DFT results

Compound & Symmetry & Case & Method & Remark & Result \\
\hline
Ca$_8$Co$_5$Li$_3$O$_{32}$Si$_8$ & P-1 & - & r2SCAN & - & formation energy -2.75 eV/atom \\
Pt2Si & I4/mmm & - & r2SCAN+rVV10 & - & shear modulus 78 GPa; Young's modulus 211 GPa \\
BeCu$_3$LiS$_6$SeSi$_2$(101) slab & Cc & - & r2SCAN & may be polar & surface energy 0.48 J/m2 \\
N$_{11}$Nd$_3$Si$_6$ & P4bm & - & r2SCAN & - & formation energy -1.51 eV/atom \\
CaFeO$_{24}$P$_6$Sb$_2$Ti & R3 & - & r2SCAN+U & - & volume 12.8 Å³/atom \\
Li$_2$TiB$_4$ (lithium titanium boride) & R-3m & - & r2SCAN & - & density 2.40 g/cm³; energy above competing phases 2 meV/atom; cohesive energy 5.27 eV/atom; states at Fermi level 0.07 per eV per atom \\
orthorhombic antiperovskite Ba$_3$OSi & - & - & r2SCAN+rVV10 & - & shear modulus 23 GPa; Young's modulus 59 GPa \\
arsenic anhydride & P2$_1$/c & - & HSE06 & - & theoretical band gap 3.30 eV \\
LaCo$_9$Ge$_4$ (lanthanum cobalt germanide) & I4/mcm & - & r2SCAN & - & shear modulus 52 GPa; Young's modulus 140 GPa \\
NaTbS2 & Fd-3m & - & r2SCAN & - & bulk modulus 52 GPa \\
Cs$_6$F$_7$O$_{11}$SbTe$_5$ & P1 & - & r2SCAN+rVV10 & - & depth of the self-trapped hole's level 3.33 eV; hole self-trapping energy 1.46 eV \\
Cs$_3$Ge$_5$Ir$_6$Si(001) slab & Imm2 & slab: large & BEEF-vdW, on RPBE's structures & - & adsorption energy of H by BEEF-vdW -0.77 eV; adsorption energy of CO by BEEF-vdW -0.92 eV; adsorption energy of H less that of CO by BEEF-vdW 0.15 eV \\